Simulation summary

At the PET-OMat-S (machine-learned potential) level, ordered Ta0.5Nb0.5N in #36 shows a formation energy per atom of -1.18 eV per atom. According to PBE+D3(BJ), AlVTe4 in #10 has a formation energy per atom of -0.24 eV per atom.